Computed values

FeCu2Co2Pt4 (Cm) was studied in r2SCAN meta-GGA, where its D(E) averaged from about 0.4 eV below to about 0.4 eV above E_F equals 0.608 states/eV per atom, its electron spin polarization in an energy window around E_F equals -49.06 %, its max. atomic spin moment m_s equals 3.261 Bohr magnetons and its mixing energy relative to Fe3Co2Pt4 and Cu3Co2Pt4 in the C2/m structure equals 9.846 meV per atom.
Within rVV10, InGaS2Se (Cmc21) is found to have a hole effective mass (harmonic mean over directions) of 0.736 m0, a G_Hill of 18.77 GPa, a modulus of elasticity (Hill average) of 48.36 GPa and a Poisson's ratio (Voigt–Reuss–Hill average) of 0.288.
Within HSE06 hybrid DFT, the (11-20) BaPdGe2 surface (No. 166) (12.8-Å-thick slab) is found to have a D(E) averaged from about 0.2 eV below to about 0.2 eV above E_F of 0.344 states/eV per atom.
Within vdW-DF-C09, a neutral vacant In site in In2Ga3As5 (No. 8) (30-atom supercell, referenced to the pure elements) (remark: doubtful: it includes the strain energy of another functional's geometry) is found to have an energy of formation of 2.64 eV.